Calculated properties

LDA predicts that Sn2Ge3Si7 (Cm) (+3% uniaxial strain along [001]) has a mean density of states in a window of roughly ±0.4 eV centred on E<sub>F</sub> of 0.182 states/eV per atom. rSCAN gives Ru3AuAlB7 (Pm) a mean density of states in a window of roughly ±0.4 eV centred on E<sub>F</sub> of 0.254 states/eV per atom.